Simulation summary

Formula	Symmetry	Case	Theory	Remark	Result
aqueous In(OH)2(H2O)-NHIn(OH)2(H2O) + HF reaction (In–N cleavage, InN cluster model)	-	3 additional explicit water molecules, 1 M etchant, pathway in which the metal first binds the incoming group	ωB97M-V/SMD//B3LYP-D4	this method missed its lab check; the metal has fewer neighbors than in many solids, so may react far more easily than its film; the metal may hold too few waters; ωB97M-V's barriers on metals are below measured ones; forms with a further bridge, which can be much lower, were left out	Gibbs free energy of activation ΔG‡ at 25 °C for the greatest climb from the reactants or any previously reached minimum 77.7 kJ/mol; log10(k_Eyring/s⁻¹) per bond at 25 °C with 1 mol/L etchant -0.8
Si3N4-covered Si(001)	-	N dangling bond (backed by two Si) (charge +1; 0.7 Å into the Si from the interface; nearest its centre are N at 0.0 Å, Si at 1.7 Å and Si at 1.8 Å) in a stack	PBEsol on HSE06 geometries	atoms' shifts narrowly missed their lab check; one small model of the interface	change in initial-state N 1s binding energy caused by the defect at one atom 0.0 Å from its centre 0.93 eV; change in initial-state Si 2p binding energy caused by the defect at one atom 1.7 Å from its centre 1.13 eV; change in initial-state Si 2p binding energy caused by the defect at one atom 1.8 Å from its centre 0.66 eV; change in initial-state Si 2p binding energy caused by the defect at one atom 1.9 Å from its centre 1.37 eV; change in initial-state N 1s binding energy caused by the defect at one atom 2.6 Å from its centre 0.12 eV; change in initial-state N 1s binding energy caused by the defect at one atom 2.9 Å from its centre 0.56 eV
amorphous In-Ga oxide (In:Ga = 1:2)	-	Ga atom (neighbours O at 1.82, 1.94 and 1.98 Å; nearest metal Ga at 2.89 Å; 1.78 Å from the defect) with the most spin in its sphere at an O vacancy (charge +1; the missing O was bonded to 3 Ga; nearest metals Ga at 1.8 Å, Ga at 2.3 Å, Ga at 2.7 Å, Ga at 2.9 Å and Ga at 3.0 Å)	r2SCAN meta-GGA	a learned potential made the glass; it may ionize in a larger cell; this form is never the stable one in HSE06	atomic s spin population ρs in the PAW sphere 0.161 electrons; np↑ − np↓ within the atomic PAW sphere 0.110 electrons; d-orbital spin population in the atom's PAW sphere 0.002 electrons
In9Ni13	C2/m, #12	r²SCAN geometry, b < c < a setting	r²SCAN with spin–orbit coupling + Boltzmann transport with a constant relaxation time	the same calculation in r2SCAN missed its lab check on Hall coefficients for a constant mean free path	ordinary RH at 295 K (low-field limit, directional average, negative if electron-like) -0.658 ×10⁻¹⁰ m³/C
pentamolybdenum trisilicide (Mo5Si3)	I4/mcm, #140	vacancy on the Si sublattice	r2SCAN meta-GGA	this method missed its lab check on diffusion in compounds	migration barrier along c 0.98 eV; activation enthalpy for diffusion parallel to c, ΔHf + ΔHm, at stoichiometry and 300 °C 2.51 eV
gaseous SnCl3(NSi2H6)⁺	-	doublet, cation of: trichloro(disilylamido)tin	ωB97X-D3(BJ)	the ion is at best metastable	E_ZPE 1.629 eV
P21/c ZrO2 with 6.25% of the cations replaced by Ti	-	in-plane lattice fixed to the polar phase's (001) plane at -2% biaxial strain, most stable orientation of this phase, one Zr30Ti2O64 special quasirandom structure	DFT (PBEsol)	not checked against measurements	min(apc, bpc, cpc) 4.929 Å; intermediate axis length of the pseudocubic unit cell 5.144 Å; length of the longest pseudocubic cell edge 5.352 Å
reaction Mo(EtCp)* + O* → Mo(cyclo[C(CH2CH2)CHCHCHCH])* + OH* on Mo(110)	-	-	harmonic transition-state theory on optB88-vdW//rev-vdW-DF2	the same calculation in rev-vdW-DF2 missed its lab check on barriers	200 °C forward rate constant per site at unit coverages, log10(k/s⁻¹) -7.3; 300 °C forward rate constant per site at unit coverages, log10(k/s⁻¹) -3.9; 400 °C forward rate constant per site at unit coverages, log10(k/s⁻¹) -1.4; log10 of the backward rate constant in site⁻¹ s⁻¹ at 300 °C and unit coverages 3.5
amorphous SiO2 with 4.1×10¹⁴ OH/cm²	-	reaction O-H* + HfCp(NMe2)3 → O-Hf(C5H5)(NMe2)2* + HNMe2 (HfCp(NMe2)3 = (cyclopentadienyl)tris(dimethylamido)hafnium) at a full inhibitor layer of acetic acid (bound by AcOH + OH* → C2H3O2* + H2O; 3.4 per nm²), lateral cell area 1.45 nm², under 10 Pa of gas	transition-state theory on r²SCAN+rVV10	not checked against measurements; an unconfirmed saddle; one patch of a glass that a learned potential made; the slab has a lower form; with estimated vibrations	log10 of the net turnover frequency in s⁻¹ at 150 °C, neglecting competing reactions -4.4; log10 of the net turnover frequency in s⁻¹ at 250 °C, neglecting competing reactions -4.6; log10 of the net turnover frequency in s⁻¹ at 350 °C, neglecting competing reactions -4.6
gaseous FeBr(CO)	-	name: bromo(carbonyl)iron	binary-encounter-Bethe (BEB) theory on Hartree-Fock orbitals with an ωB97M-V threshold	not checked against measurements; Hartree-Fock's electronic state may differ from DFT's	maximum total EI cross section 9.41 Å²; energy of the electron-impact ionisation cross-section maximum 76 eV
(111) surface of rhodium carrying 4.0 Br per nm² on the terrace	-	etch step *RhBr + *Br → RhBr2(g) (the Rh is an adatom, and takes Br from the terrace), 0.99 nm² slab cell	rev-vdW-DF2//r²SCAN+rVV10	not checked against measurements; a higher saddle may lie on the way; another form of the site takes a further ligand with no barrier; its electronic state is in doubt; r2SCAN+rVV10's magnetism here may be an artefact	Ea 0.12 eV; reverse activation energy from the adsorbed products 0.47 eV
second intermediate that forms as H3PO4 cleaves the Si–N bond of an aqueous SiF3-N(SiH3)2 cluster representing silicon nitride	-	3 further explicit waters, etchant at 1 mol/L, associative path; at this point: adduct	ωB97M-V/SMD//B3LYP-D4	-	Wiberg bond index of the Si–N bond to the leaving group 0.45; intrinsic atomic orbital (IAO) charge on the Si center 2.00 e; net atomic charge of the leaving N from IAO population analysis -1.11 e; Wiberg bond index of the newly formed Si–O bond 0.64
clean TiN(100) surface	-	reaction Ru(dmbd)(CO)3 → Ru(dmbd)(CO)2* + CO* (Ru(dmbd)(CO)3 = tricarbonyl(2,3-dimethylbutadiene)ruthenium) at a full inhibitor layer of butylphosphonic acid (bound by BuPO3H2 → PC4H10O3* + ½ H2; 5.6 per nm²), in-plane cell area 1.78 nm²	r²SCAN+rVV10	not checked against measurements; a surface atom is drawn up, over an unknown barrier; from a constrained structure, not a true saddle; its electronic state is in doubt	ΔE‡ relative to the separated reactants 10.37 eV; reaction barrier from the adsorbed state 10.81 eV; ΔETS, inhibited minus uninhibited surface, each at its best site 11.37 eV
Sn substitutional at the Mo site of freestanding single-layer 2H-MoSe2	-	-	rev-vdW-DF2	a lower bound, as the guest's own compounds aren't counted; not checked against measurements	zero-charge defect formation energy, molybdenum-rich growth conditions, α phase of tin as reference 4.35 eV; zero-charge defect formation energy, selenium-rich growth conditions, α phase of tin as reference 2.50 eV
clean InP(110) surface	-	F atom (bonded to P of the surface) of reacted F2 (split into F (on P) and F (on In)), adsorbed at an areal density of 0.68/nm²	HSE06 ΔSCF on r²SCAN+rVV10 geometries	its lab check passed, but had no case like this; other products may be lower	BE(F 1s) relative to E_vac of the surface prior to adsorption (single-line experimental calibration) 690.70 eV
wet-etch step in which aqueous HF and H3O⁺ together break the Si-O bond of the SiGe oxide model Si(OH)3-OGe(OH)3	-	microsolvated by 3 additional H2O, c(preassociated etchant) = 1 mol/L, competing associative path, not the lowest path found	r²SCAN-D4/SMD//B3LYP-D4	this method missed its lab check	Gibbs free energy of activation ΔG‡ at 25 °C for the greatest climb from the reactants or any previously reached minimum 53.3 kJ/mol
IGZO (InGaZnO4)	P2/m, #10	defect pair of a F interstitial defect and a F interstitial defect, Ga/Zn order: rows, defect charge: -1, electron spin S: 1/2, approx. point group: Cs	DD-PBE0 on HSE06 geometries	this charge is never the stable one	total spin population on the F atoms 0.00 electrons; total spin population on the Ga atoms -0.01 electrons; total spin population on the In atoms 0.00 electrons; total spin population on the O atoms 1.00 electrons; total spin population on the Zn atoms 0.01 electrons
In-Ga-Zn oxide (amorphous, 2:3:1 metal atomic ratio)	-	O atom (of a hydroxyl; neighbours Ga at 2.02 Å (which has 5 O), Ga at 2.06 Å (5 O), Zn at 2.06 Å (5 O); H at 0.985 Å; 0.98 Å from the defect) at interstitial H (charge +1; as a hydroxyl; nearest metals Ga at 2.6 Å, Zn at 2.6 Å, Ga at 2.6 Å, Ga at 2.9 Å and Ga at 3.3 Å)	r²SCAN ΔSCF	a learned potential made the glass; without the cell's charged background, about 0.2 eV higher per unit of positive charge	O 1s core-level binding energy shift relative to the O average in the defect-free film 1.55 eV
m-hafnium oxide	-	Na on the Hf site, spin state with total moment 1 μB for defect charge 0 and 0 μB for defect charge -1, metastable form of the defect at charge 0	HSE06 hybrid DFT	-	generalised configuration coordinate offset ΔQ between the 0 and -1 charge states 3.29 amu^½ Å; largest single-atom relaxation between charge states 0 and -1 0.17 Å
YIrSi	Pnma	r2SCAN structure, axes b < a < c	DFT (PBEsol)	-	average Fermi velocity 3.87 ×10⁵ m/s
atomic H adsorbed on bare rutile SnO2(110)	-	coverage 0.78 per nm²	r²SCAN+rVV10	a self-trapped state could be lower; the gap nearly closes, so it's sensitive to the cell and method	Bader net charge on the adsorbed molecule or its fragments 0.62 e; vacuum level shift upon adsorption -0.88 eV; adsorbate spin magnetic moment from Hirshfeld partitioning (absolute value) 0.00 μ_B
atomic Cl adsorbed on Ge(111), with one Cl on each top Ge atom	-	coverage 0.80 per nm²	r²SCAN+rVV10	a self-trapped state could be lower; the gap nearly closes, so it's sensitive to the cell and method; a bond of the surface opens	shortest adsorbate–surface Cl–Ge distance 2.17 Å
InNi2La2	Pbam, #55	structure optimized with r2SCAN, axes chosen so that b > a > c	LAK	-	resistivity–mean free path product for transport along a, constant-λ approximation 33.1 ×10⁻¹⁶ Ω m²; (ρ₀λ)_b, constant mean free path 25.2 ×10⁻¹⁶ Ω m²; ρλ along the c axis at constant λ 14.9 ×10⁻¹⁶ Ω m²; ρλ (constant λ, from direction-averaged σ) 21.9 ×10⁻¹⁶ Ω m²
La-substituted wurtzite AlN (8.33% cation-site substitution)	-	(0001) epitaxial film, +1% biaxial strain, alloy modeled by one Al44La4N48 SQS	DFT (PBEsol)	the same calculation in r2SCAN+rVV10 missed its lab check	k_t² 9.5 %
pristine Cu2O(111)	-	ordered monolayer of the phosphonic acid C12H24F3O3P (R-PO(OH)2 → RPO3H* + H*, R = 12,12,12-trifluorododecyl, H* on a surface anion), 3.23 molecules/nm², 1 per cell	rev-vdW-DF2	this kind of calculation missed its lab check; such tilts were far too large; a non-stoichiometric surface may be more stable; includes a rearrangement of the surface	chain tilt θt away from the perpendicular to the surface 51 deg
gas-phase dissociation HfI(NMe2)3⁻ → HfI(NMe2)2⁻ + NMe2	-	-	ωB97M-V//ωB97X-D3(BJ)	not checked against measurements; the ion is at best metastable; a dipole-bound anion wouldn't show in this basis	reaction energy for dissociation at 0 K 3.55 eV
amorphous In-Ga oxide (In:Ga = 1:1)	-	O atom (bonded to 3 In and 1 Ga; 3.25 Å from the defect) at interstitial H (charge +1; as a hydroxyl; nearest metals Ga at 2.4 Å, In at 2.7 Å, In at 2.8 Å, Ga at 3.1 Å and Ga at 3.3 Å)	LAK on r²SCAN geometries	such values missed their lab check; a learned potential made the glass	¹⁷O quadrupolar coupling constant C_Q 3.21 MHz
*CH4 → *CH3 + *H over Ru(0001)	-	-	rev-vdW-DF2	-	dTS(C-H), breaking bond 1.56 Å; rigid-slab imaginary frequency at the first-order saddle point, given as a positive number 978 1/cm; transition-state net Bader charge of the adsorbate -0.15 e; E_ZPE(TS) − E_ZPE(IS) -0.14 eV
Al	Fm-3m	Os on Al's site at the intrinsic stacking fault on (111)	r²SCAN (VASP)	-	Q_Bader(Os), site nearest the fault plane -4.6 e; minimum Os–Al separation for the site nearest the fault plane 2.722 Å; off-site shift Δr(Os) at the site closest to the fault 0.02 Å; Bader charge of Os far from the fault -4.8 e; shortest nearest-neighbour distance d(Os–Al) at a site remote from the fault 2.741 Å; off-site shift Δr(Os) at a site remote from the fault 0.00 Å
Ru2B3	P63/mmc	(10-10) top surface, current along [-12-10], single crystal with fully diffuse surfaces	r²SCAN + a Boltzmann size-effect model	not checked against measurements; its bulk resistivity comes from a calculation that missed its lab check	295 K resistivity of a square nanowire, 5 nm × 5 nm cross-section 18.0 μΩ-cm; 295 K resistivity of a square nanowire, 10 nm × 10 nm cross-section 11.4 μΩ-cm; 295 K resistivity of a square nanowire, 20 nm × 20 nm cross-section 7.99 μΩ-cm
Al(CH3CH(CH2)CH3)Br adspecies on (110)-oriented, aluminum-terminated Al3Ti	-	-	rev-vdW-DF2	-	net adsorbate charge (Bader partitioning of the electron density) -0.55 e; adsorption-induced work function shift Δφ for a surface area of 1.4 nm² per adsorbate 0.00 eV; maximum harmonic vibrational wavenumber of the adsorbate 3000 1/cm
4H-SiC	P63mc	P on Si's site next to a vacancy of Si, 4H polytype, charge -2, spin 1/2, on the hexagonal site of Si and the quasi-cubic site of Si, about C1 symmetry, nucleus: Si with 4 C at 1.83 to 1.90 Å, 1.83 Å from the atom with the most spin	DD-PBE0 on HSE06 geometries	the isotropic part lacks core polarization	isotropic ²⁹Si hyperfine parameter A_iso 28.9 MHz; ²⁹Si anisotropic hyperfine parameter b (with A∥ = a + 2b) 0.72 MHz